SrCaIrPtSn4 [Amm2] (+1% biaxial strain in the (001) plane, other dimensions held) was studied in r²SCAN, where its mean distance to the nearest neighbour equals 2.857 Å, its shortest distance from Sr to its first shell of neighbours equals 3.136 Å and its longest distance from Sr to its first shell of neighbours equals 3.641 Å.
orthorhombic Pd$_7$AgCuSn$_3$ [Imm2, No. 44] (on the lattice of Ni7AgCuSn3) was studied in r²SCAN, where its mean distance to the nearest neighbour equals 2.568 Å and its mean distance from the Pd site to its first shell of neighbours equals 2.754 Å.
cubic Rb$_2$CaPbBr$_6$ [Fm-3m, No. 225] (on the lattice of Cs2CaPbBr6) was studied in HSE, where its mean distance to the nearest neighbour equals 3.140 Å and its mean distance from the Rb site to its 12 nearest neighbours equals 4.146 Å.
Within r2SCAN+D3(BJ), trigonal Zr$_2$TiTaS$_8$ [P-3m1, No. 164] (on the lattice of Zr2TiVS8) is found to have a mean distance to the nearest neighbour of 2.499 Å and a mean distance from the Ta site to its 6 nearest neighbours of 2.494 Å.